Calculated properties

| formula | symmetry | theory | result |
|---|---|---|---|
| K$_{3}$Ag$_{2}$Cl$_{6}$ | I4/mmm, no. 139 | r2SCAN+rVV10 | imaginary part of the interband dielectric function at 0.5 eV 0.29; imaginary part of the interband dielectric function at 0.75 eV 1.5; imaginary part of the interband dielectric function at 1 eV 0.51; imaginary part of the interband dielectric function at 1.25 eV 0.40; imaginary part of the interband dielectric function at 1.5 eV 0.24; imaginary part of the interband dielectric function at 2 eV 0.56 |
| Sc$_{4}$O$_{5}$ | I4/m, no. 87 | r²SCAN | imaginary part of the interband dielectric function at 0.5 eV 6.3; imaginary part of the interband dielectric function at 0.75 eV 1.6; imaginary part of the interband dielectric function at 1 eV 8.2; imaginary part of the interband dielectric function at 1.25 eV 9.7; imaginary part of the interband dielectric function at 1.5 eV 4.1; imaginary part of the interband dielectric function at 2 eV 1.7 |
| Pt$_{2}$RhAl | Fmmm, no. 69 | r²SCAN | atomic volume 14.4 Å^3/atom |
| CuAu$_{3}$ | I4/mmm, no. 139 | r²SCAN | maximum ρλ over the transport axes 10.8 ×10⁻¹⁶ Ω m² |